| compound | symmetry | functional | remark | mixing energy relative to GaAs and GaSb in the P42/mnm structure [meV/atom] |
|---|---|---|---|---|
| ordered GaSb0.75As0.25 | Amm2, #38 | HSE06 | doubtful: it includes the strain energy of another functional's geometry | 23.32 |
| ordered GaSb0.25As0.75 | Amm2, #38 | HSE06 | doubtful: it includes the strain energy of another functional's geometry | 26.12 |
| Ga2SbAs | Cmmm | TPSSh | doubtful: it includes the strain energy of another functional's geometry | 18.76 |